Nb$_2$Mo$_2$AlC$_3$ [P6$_3$/mmc, #194], tungsten replacing molybdenum (W$_{\mathrm{Mo}}$), 25% W doping | optB88-vdW | average DOS within approximately ±0.4 eV of the Fermi level 0.487 states/eV per atom
IrTe$_5$(010) [C2/m, #12], t$_{film}$ = 10.2 Å | LDA (remark: doubtful: it includes the strain energy of another functional's geometry) | surface energy γ 0.73 J m⁻²